DFT results

compound & symmetry & system & method & magnetic moment per atom [Bohr magnetons per atom] \\
\hline
tetragonal Rh4Ni3Ge & I4/mmm, #139 & (100) surface, 7.6 Å film & HSE03 & 0.68 \\